First-principles data

With PBE0@PBE, we obtain for a sheet of PbZnSe2 (remark: doubtful) an E_vac − E_CBM of 4.37 eV.
Calculations on a sheet of InScSTe2 with LAK (remark: doubtful) yield an E_vac − E_CBM of 4.61 eV.
With PBEsol, we obtain for a sheet of BiInSe2Te (-1% biaxial strain in its plane) (remark: doubtful) an E_vac − E_CBM of 4.83 eV.
Calculations on a sheet of PtSe2 with r²SCAN yield an E_vac − E_CBM of 4.38 eV.
With PBE, we obtain for a sheet of WMoS2Se2 an E_vac − E_CBM of 3.86 eV.
Calculations on a sheet of HfSeTe with PBEsol (remark: doubtful) yield an E_vac − E_CBM of 5.33 eV.
Calculations on a sheet of SiP (+2% biaxial strain in its plane) with LDA yield an E_vac − E_CBM of 4.37 eV.
With LDA, we obtain for a sheet of PbO an E_vac − E_CBM of 2.40 eV.
Calculations on a sheet of WSSe (+2.4% biaxial strain in its plane) with PBEsol (remark: doubtful) yield an E_vac − E_CBM of 4.36 eV.
With PBEsol, we obtain for a sheet of Al2TeSe (remark: doubtful) an E_vac − E_CBM of 3.87 eV.
Calculations on a sheet of Pt3S3Te2Se (-1% biaxial strain in its plane) with HSE06 (remark: doubtful) yield an E_vac − E_CBM of 3.70 eV.
With HSE06@PBE, we obtain for a sheet of YInSe2Cl2 (on the lattice of YInTe2Cl2) (remark: doubtful) an E_vac − E_CBM of 3.99 eV.
Calculations on a sheet of HfS2 with PW91 yield an E_vac − E_CBM of 5.16 eV.
With HSE06@PBE, we obtain for a sheet of GaS (on the lattice of GaSe) an E_vac − E_CBM of 4.15 eV.
With PBEsol, we obtain for a sheet of In4AlGaSe6 (remark: doubtful) an E_vac − E_CBM of 4.24 eV.
With r²SCAN, we obtain for a sheet of MnFeBr4 (+4% uniaxial strain in its plane, at right angles to a shortest lattice vector, other dimensions held) an E_vac − E_CBM of 4.70 eV.